Simulation summary

We ran optB86b-vdW on IrCu8 (I4/mmm) (remark: doubtful: it includes the strain energy of another functional's geometry) and found that its ΔHf is 0.05 eV atom⁻¹.
When NaScAsPO7 (P1) is calculated with DFT-PBEsol, the calculated E_gap is 4.03 eV.
We ran DFT-HSE06 on LiInF3 (P-1) and found that its calculated minimum direct band gap is 4.910 eV and its hole eff. mass (directional harmonic avg.) is 1.465 m_0.
When a neutral vacant La site (Va_{La}) in LaIrZn (Pnma) (24-atom cell, from the pure elements) is calculated with DFT-r2SCAN, the E_f is 3.91 eV.
We ran DFT-PBEsol on CdHg6SeTe6 (Imm2) and found that its K0 is 43 GPa.
We ran r2SCAN+D4 on neutral antisite Ba on the In sublattice (Ba_{In}) (4-fold site) in BaAuIn3 (I4mm) (25-atom cell, from the pure elements) and found that its E_f is 0.61 eV.
When a two-dimensional (2D) nanosheet of aluminum trichloride is calculated with DFT (LDA), the calculated largest Eg near the Fermi energy is 5.445 eV and the calculated ε(lowest unoccupied) − ε(highest occupied) is 5.445 eV.
We ran DFT-PBEsol on the (001) Ti3Rh surface (Cmcm) (8.8 Å film) and found that its calculated E_gap is 0.00 eV.
We ran r2SCAN+rVV10 on Mn2Ga2Se5 (P-3m1) (remark: not the ground state) and found that its average DOS within approximately ±0.2 eV of the Fermi level is 0.061 states/eV per atom and its highest spin moment of any atom is 4.523 Bohr magnetons.
When the (001) TiNbSi4 surface (C2/m) (7.2 Å film) is calculated with DFT (LDA), the workfunction is 4.44 eV.
When the (11-20) LiBa2AgP2 surface (P-6m2) (6.7 Å film) is calculated with DFT-r2SCAN, the calculated minimum direct band gap is 0.859 eV.
When BaZn2Ge2O7 (Cmcm) is calculated with DFT (LDA) (remark: doubtful: it includes the strain energy of another functional's geometry), the ΔHf is -2.12 eV atom⁻¹.
We ran r2SCAN+rVV10 on the neutral Te self-interstitial (Te_{i}) in Co2PtTe4 (Fd-3m) (28-atom cell, from the pure elements) and found that its E_f is 3.16 eV.
We ran DFT-PBEsol on VCr7 (I4/mmm) and found that its ΔHf is -0.04 eV atom⁻¹.
When a neutral vacant Pd site (Va_{Pd}) in Y2Pd2Al (P4/mbm) (30-atom cell) is calculated with DFT-r2SCAN, the average outward relaxation of the first-neighbor shell around the defect is -0.006 angstrom and the maximum host-atom displacement Δr_max is 0.144 angstrom.
When a neutral B interstitial (B_{i}) in Sc2HfIr9 (P4/mmm) (24-atom cell, from the pure elements) is calculated with PET-OMAD-S (machine-learned potential), the E_f is -1.63 eV.
We ran DFT-r2SCAN on the (10-10) ScZrIn surface (P63/mmc) (8.6 Å film) and found that its workfunction is 3.64 eV.
When neutral antisite Pt on the Zr sublattice (Pt_{Zr}) in ZrVPt6 (P4/mmm) (32-atom cell) is calculated with DFT-r2SCAN, the average DOS within approximately ±0.4 eV of the Fermi level is 0.751 states/eV per atom, the spin polarization P close to the Fermi level is 26.95 %, the total magnetization of the cell is 4.862 Bohr magnetons and the highest spin moment of any atom is 1.773 Bohr magnetons.
When the (111) WAl surface (Fd-3m) (10.8 Å film) is calculated with HSE03, the calculated E_gap is 0.00 eV.
We ran r2SCAN+SOC on Al replacing Rh (Al_{Rh}) in L12 TaRh3 (16.7% Al) and found that its average DOS within approximately ±0.4 eV of the Fermi level is 0.494 states/eV per atom.
When a neutral vacant S site (Va_{S}) (site 1 of 2) in Ge5S2Se2Te (R3m) (40-atom cell, from the pure elements) is calculated with DFT-HSE06, the E_f is 2.51 eV.
We ran vdW-DF3-opt1 on the (10-10) AuNiBi2 surface (P-3m1) (3.8 Å film) (remark: doubtful) and found that its workfunction is 4.36 eV.
We ran PET-MAD-S 1.6 (machine-learned potential) on a two-dimensional (2D) nanosheet of ordered HfS0.5Te1.5 (C2/m) (1 layer) (remark: doubtful: it includes the strain energy of another functional's geometry) and found that its ΔHf is -1.18 eV atom⁻¹.
We ran DFT-HSE06 on RhNbO4 (P2/c) and found that its a is 4.550 angstrom, its b-axis lattice constant is 5.654 angstrom, its c-axis lattice parameter is 5.076 angstrom, its theoretical density is 6.609 g cm⁻³, its ⟨dNN⟩ is 1.945 angstrom and its lattice angle β of the conventional cell is 90.84 degrees.